Computed values

| compound | symmetry | system | method | remark | modulus of rigidity at low strain [GPa] |
|---|---|---|---|---|---|
| LiNbO<sub>3</sub> | R3c, no. 161 | LiNbO3-type structure, in shear on (01-12) along [0-111], other stresses relaxed | r²SCAN | - | 78 |
| Ge | Fd-3m | in shear on (111) along [1-10], other stresses relaxed | r²SCAN | - | 46 |
| Al | Fm-3m | in shear on (111) along [-1-12], other stresses relaxed | r²SCAN | - | 41 |
| Pt | Fm-3m, no. 225 | in shear on (111) along [1-10], other stresses relaxed | r²SCAN | a lower, probably false magnetic state was set aside | 46 |
| ZnO | P63mc | wurtzite structure, in shear on (11-22) along [-1-123], other stresses relaxed | r²SCAN | - | 48 |
| Ti | P6<sub>3</sub>/mmc, no. 194 | in shear on (10-10) along [-12-10], other stresses relaxed | r²SCAN | in r2SCAN the structure is unstable, or nearly so, even before it's strained | 52 |
| GaN | P6<sub>3</sub>mc, no. 186 | wurtzite structure, in shear on (10-10) along [0001], other stresses relaxed | r²SCAN | - | 97 |
| NbN | Fm-3m | in shear on (111) along [11-2], other stresses relaxed | r²SCAN | in r2SCAN the structure is unstable, or nearly so, even before it's strained | 133 |